1. Li2Mg3BeIn2Te8 (P1): the study of doping limits (r2SCAN+rVV10, against HSE06's band edges) n-type Fermi-level pinning position below the conduction band edge 0.94 eV, p-type pinning level E_pin − E_VBM 0.86 eV, minimum of the electron and hole doping limits 0.86 eV
2. monoclinic Ca8Cu2O9 (No. 12): the study of doping limits (r2SCAN, against HSE06's band edges) n-type Fermi-level pinning position below the conduction band edge 2.01 eV
3. Ca4MgS5 (R-3m): the study of doping limits (r2SCAN, against HSE06's band edges) n-type Fermi-level pinning position below the conduction band edge -0.32 eV
4. rhombohedral HgIn4As4Se (No. 160): the study of doping limits (r2SCAN+rVV10, against HSE06's band edges) n-type Fermi-level pinning position below the conduction band edge -0.64 eV, p-type pinning level E_pin − E_VBM 0.71 eV
5. tetragonal CdSb2 (No. 98): the study of doping limits (r2SCAN+rVV10, against HSE06's band edges) n-type Fermi-level pinning position below the conduction band edge -0.65 eV, p-type pinning level E_pin − E_VBM 0.30 eV
6. monoclinic Cu3PSe3S (No. 8): the study of doping limits (r2SCAN, against HSE06's band edges) n-type Fermi-level pinning position below the conduction band edge 0.55 eV, p-type pinning level E_pin − E_VBM -1.01 eV, larger of the doping-limit offsets EC − E_lim(n) and E_lim(p) − EV 0.55 eV
7. rhombohedral La2Te2S (No. 166): the study of doping limits (r2SCAN+rVV10, against HSE06's band edges) n-type Fermi-level pinning position below the conduction band edge -0.47 eV
8. orthorhombic Sr3SbAs (No. 62): the study of doping limits (r2SCAN+rVV10, against HSE06's band edges) n-type Fermi-level pinning position below the conduction band edge -0.74 eV
9. triclinic Na4W5S20 (No. 1): the study of doping limits (r2SCAN+rVV10, against HSE06's band edges) n-type Fermi-level pinning position below the conduction band edge 0.27 eV
10. Cs2SiP2 (Ibam): the study of doping limits (r2SCAN, against HSE06's band edges) n-type Fermi-level pinning position below the conduction band edge 0.02 eV
11. trigonal Ge4TeSe3 (No. 156): the study of doping limits (r2SCAN+rVV10, against HSE06's band edges) n-type Fermi-level pinning position below the conduction band edge 0.31 eV
12. ZnIn2SnP4 (I-42m): the study of doping limits (r2SCAN, against HSE06's band edges) n-type Fermi-level pinning position below the conduction band edge 0.19 eV, p-type pinning level E_pin − E_VBM 0.38 eV, larger of the doping-limit offsets EC − E_lim(n) and E_lim(p) − EV 0.38 eV